Simulation summary

Ta$_{3}$VO$_{10}$ [Pm] / DFT-LDA / a-axis lattice constant: 6.585 Å / cell parameter along the b axis: 3.743 Å / c-axis lattice parameter: 7.561 Å / volumetric mass density: 6.906 g/cm³ / mean nearest-neighbour distance: 1.867 Å / conventional unit cell angle β: 103.4 deg